Computed values

the reaction MoO2Br2(g) + H2O(g) → Mo(s) + 3/2 O2(g) + 2 HBr(g) was studied in rev-vdW-DF2 (remark: this method missed its lab check, putting depositions too far uphill), where its electronic reaction energy equals 7.91 eV, its reaction free energy with each gas at 1 bar (200 °C) equals 6.78 eV, its reaction free energy with each gas at 1 bar (300 °C) equals 6.60 eV and its reaction free energy with each gas at 1 bar (400 °C) equals 6.41 eV.
Within optB88-vdW//rev-vdW-DF2, the reaction Ru(CH3)Cp(CO)2(g) + 7 O2(g) → Ru(s) + 8 CO2(g) + 4 H2(g) (remark: this method missed its lab check, putting depositions too far uphill) is found to have an electronic reaction energy of -28.72 eV, a reaction free energy with each gas at 1 bar (200 °C) of -31.12 eV, a reaction free energy with each gas at 1 bar (300 °C) of -31.52 eV and a reaction free energy with each gas at 1 bar (400 °C) of -31.94 eV.